crystal & system & theory & remark & min. E$_{seg}$, E(most stable segregation site) − E(most stable site in bulk Mo) [eV] \\
\hline
F-doped Σ19 (116)[1$\bar{1}$0] symmetric tilt grain boundary of bcc Mo & solute coverage 1.63 atoms/nm² & GGA-PBEsol & the same calculation in r2SCAN missed its lab check & -3.07 \\